First-principles data

## Cd4SSeTe2 in Cm
HSE03 results
calculated band gap Eg: 0.8 eV

## cubic spinel zinc gallate
HSE06@PBE results
calculated band gap Eg: 4.3 eV

## Ga2Ge2O7 in C2/c, (001) surface plane, 9.3 Å thick layer
LDA results
ionisation energy: 7.6 eV

## AlScGaN3 (aluminum scandium gallium nitride) in I4mm, (110) surface plane, 4.3 Å thick layer
vdW-DF results
calculated smallest direct gap: 1.371 eV

## Ag3Br2I in I4/mmm, (110) surface, 11.6 Å film
PBE+D3 results
ionisation energy: 5.2 eV

## intermetallic Zr3Cd, (111)-cut slab, thickness ≈ 8 Å, Tl substituted for the outermost Cd
PBEsol results
average nearest-neighbour interatomic distance: 3.039 Å
geometric thickness (center to center of the outermost atoms): 5.403 Å
dNN between a substituted site and the rest of the film: 3.110 Å

## TaMoS4 (tantalum molybdenum sulfide) in P-6m2, neutral V_S center (next to 3 Ta), 24-atom supercell, referenced to the pure elements
PBE+D3(BJ) results
formation enthalpy: 3.1 eV

## ordered Zn0.5Hg0.5Se0.5Te0.5 in R3m, neutral Hg_i center, 28-site supercell
PBE results
calculated largest gap near EF: 0.474 eV
calculated occupied-unoccupied gap: 0.474 eV

## MoSeS in P-3m1, sheet, 4 layers
PW91 results
electron affinity χ: 4.6 eV

## ordered W0.5Mo0.5N in P3m1, (11-20) surface plane, 5.9 Å thick layer
PBE results
surface energy: 1.2 J/m2

## Cu2CoSiS4 in I-42m, neutral Si vacancy, 32-atom cell
TPSS results
remark: not the ground state
electronic density of states near the Fermi level (within about 0.4 eV): 0.438 states/eV per atom
near-EF spin polarization: 13.81 %
total spin moment ms of the cell: 9.374 μ_B
highest spin moment of any atom: 2.154 μ_B

## GaIn2NAs2 in I-4m2
PBE results
average volume per atom: 23 A^3/atom

## ordered KCl0.6Br0.4 in R-3m, (11-20) surface plane, 9.0 Å thick layer
PBE+D3 results
electron affinity χ: 1.5 eV

## karrooite (MgTi2O5) in Cmcm, (001) surface, 10.1 Å film
PBEsol results
electron affinity χ: 4.1 eV

## TaNb2Ru9 in P-3m1, (0001) surface, 20.0 Å film
PBEsol results
average nearest-neighbour interatomic distance: 2.666 Å
film thickness (nucleus to nucleus): 17.66 Å
shortest interatomic contact: 2.594 Å

## intermetallic Pt3Au2Cu, (100)-cut slab, thickness: approx. 9 Å, indexing: ordered cell, substitution: In for outermost Au
PBEsol results
calculated band gap Eg: 0.0 eV

## rock-salt SnSe in Fm-3m, (110) surface, 6.3 Å film
LDA results
work function Φ: 4.4 eV
experiment: SnSe (Pnma): work function 3.9 eV

## intermetallic Cu2Al3 in P-3m1, (0001) surface plane, 15.0 Å thick layer
PBE results
remark: doubtful: it includes the strain energy of another functional's geometry
surface energy: 1.1 J/m2

## ZnGeO3 (zinc metagermanate) in Ibam
rigid-ion Morse (force field) results
average volume per atom: 14 A^3/atom

## MgCdS2 in R-3m, (11-20) surface, 3.8 Å film
r²SCAN results
surface energy: 0.6 J/m2

## RhTaO4 in I41md
r²SCAN results
formation energy per atom: -2.2 eV/atom

## InGa2Al3Te6, neutral Ga vacancy in a sheet, 36-atom cell
PBE results
remark: doubtful
ionisation energy: 5.2 eV

## Na3VO4 in I-42m
PET-OMat-S+D3(BJ) (machine-learned potential) results
average volume per atom: 15 A^3/atom

## In2Ga4AsSb5 in Pm, Sn_Sb center (site 4 of 5), doped with 20% tin
PW91 results
electronic density of states near the Fermi level (within about 0.4 eV): 0.158 states/eV per atom

## VWSi4 (vanadium tungsten silicide) in Cmmm, (010) surface plane, 3.9 Å thick layer
LDA (VWN) results
electronic density of states near the Fermi level (within about 0.2 eV): 1.207 states/eV per atom

## intermetallic NaBi3 in P63/mmc
PBE+D3(BJ) results
electronic density of states near the Fermi level (within about 0.4 eV): 0.441 states/eV per atom

## MgO (magnesium oxide) in P42/mnm, neutral V_Mg center, 32-site supercell
LDA results
total spin moment ms of the cell: 2 μ_B
highest spin moment of any atom: 0.339 μ_B

## ordered Sn0.25Si0.25Ge0.5 in C2/m, (001) surface plane, film thickness: 21.3 Å, termination: H
MACE-MPA-0 (machine-learned potential) results
surface energy γ relative to the bulk crystal and gas-phase H2: 0.358 J/m2

## Tl in Im-3m, (111) surface, 12.6 Å film
PBEsol results
work function Φ: 3.7 eV
experiment: Tl (β, Im-3m): work function 3.78 eV (polycrystal, 533 K, photoemission)

## α-Si3N4 in P31c, neutral N vacancy (site 2 of 4), 28-atom cell
rSCAN results
total spin moment ms of the cell: 1 μ_B
highest spin moment of any atom: 0.112 μ_B

## alpha-V2O5 in Pmmn, (010) surface, 5.8 Å film
HSE06 results
ionisation energy: 7.7 eV

## LuNbS6 (lutetium niobium sulfide) in Pm
SevenNet-l3i5+D3(BJ) (machine-learned potential) results
lowest zone-center optical phonon frequency (negative if imaginary): 56.94 1/cm